r²SCAN+rVV10 predicts that AlMe3 adsorbed on W(110), with half a layer of O in threefold hollows (2×1) (molecular adsorbate, areal density 0.88 nm⁻²) (remark: at best metastable, as a reacted form is lower in r2SCAN+rVV10) has a deformation energy of the surface of 0.64 eV, a deformation energy of the adsorbate of 1.64 eV, an interaction energy of the deformed adsorbate and surface of -3.62 eV and a nonlocal dispersion term of the adsorption energy of -0.52 eV.
r2SCAN predicts that a Nb atom occupying an Al lattice site (NbAl) in zinc-blende aluminium arsenide (remark: the spin is unsure) has a unpaired electrons (charge +2) of 0.0, a unpaired electrons (charge +1) of 1, a unpaired electrons (charge 0) of 2, a local moment on the Nb atom (charge +1, in its PAW sphere) of 0.76 μB and a local moment on the Nb atom (charge 0, in its PAW sphere) of 1.38 μB.
ωB97M-V//ωB97X-D3(BJ) gives gaseous Mo(NtBu)2⁻ (quartet, anion of: bis(tert-butylimido)molybdenum) (remark: the doublet is spin-contaminated, so the true gap may differ much) an electronic energy of the doublet relative to the quartet of 0.25 eV.
r²SCAN+rVV10//rev-vdW-DF2 gives HCOO* dissociation to CO<sub>2</sub>* + H* at the (111) surface of rhodium (remark: not checked against measurements; the slab's lower magnetic state isn't used) a reaction energy (each species adsorbed separately) of 0.25 eV.